Simulation summary

Within vdW-DF3-opt2, the TiNb₂Mo₃ (010) surface (Amm2) (11.4 Å film) is found to have a N(E) within ~0.2 eV of EF of 1.105 states/eV per atom. Within DFT-r2SCAN, Nb₂Si (I4/mcm) is found to have a N(E) within ~0.2 eV of EF of 0.642 states/eV per atom. Within DFT-HSE06, the (010) surface of InGaAlSb3 (Amm2) (8.7 Å film) is found to have a N(E) within ~0.2 eV of EF of 0.244 states/eV per atom. Within rev-vdW-DF2, the CoPt₃Ni₂ (100) surface (C2/m) (6.5 Å film) is found to have a N(E) within ~0.2 eV of EF of 1.543 states/eV per atom, a spin polarization around the Fermi energy of -65.15 % and a largest local magnetic moment (spin contribution) of 2.008 μB. Within rev-vdW-DF2, the Hf₂VC₃ (110) surface (I4/mmm) (6.7 Å film) is found to have a N(E) within ~0.2 eV of EF of 0.344 states/eV per atom. Within AM05, a (111) film of YSn3 (about 11 Å thick, with Pb for the outermost Sn) (remark: doubtful) is found to have a N(E) within ~0.2 eV of EF of 0.604 states/eV per atom. Within r2SCAN+SOC, the CeRu₂P₂ (100) surface (I4/mmm) (8.0 Å film) is found to have a N(E) within ~0.2 eV of EF of 1.113 states/eV per atom. Within DFT-HSE06, the MoPt₃Cu₂ (101) surface (P4/mmm) (8.0 Å film) is found to have a N(E) within ~0.2 eV of EF of 0.474 states/eV per atom. Within DFT-PBEsol, the ZrAu₂Al (101̄0) surface (P6₃/mmc) (7.6 Å film) is found to have a N(E) within ~0.2 eV of EF of 0.678 states/eV per atom. the KFeAs (100) surface (P4/nmm) (5.8 Å film) was studied in DFT-PBEsol, where its N(E) within ~0.2 eV of EF equals 0.570 states/eV per atom, its spin polarization around the Fermi energy equals -1.99 % and its largest local magnetic moment (spin contribution) equals 2.178 μB. Within DFT-PBEsol, the ScZn₂ (101̄0) surface (P6₃/mmc) (13.5 Å film) is found to have a N(E) within ~0.2 eV of EF of 0.921 states/eV per atom. A sheet of Ta7Se12 (C2/m) (2 layers) was studied in r2SCAN+D3(BJ), where its N(E) within ~0.2 eV of EF equals 0.447 states/eV per atom. Within r2SCAN+D3(BJ), the (110) surface of MnP-type IrSi (Pnma) (7.0 Å film) is found to have a N(E) within ~0.2 eV of EF of 0.438 states/eV per atom. Within WC, a (311) slab of PtAl₂ (platinum dialuminide) (about 7 Å thick, with In for the outermost Al) is found to have a N(E) within ~0.2 eV of EF of 0.522 states/eV per atom. the AuInSn (110) surface (F4̄3m) (7.0 Å film) was studied in DFT-r2SCAN, where its N(E) within ~0.2 eV of EF equals 0.597 states/eV per atom. The (010) surface of Sc3Hf2NbN6 (C2/m) (14.1 Å film) was studied in BEEF-vdW, where its N(E) within ~0.2 eV of EF equals 0.443 states/eV per atom.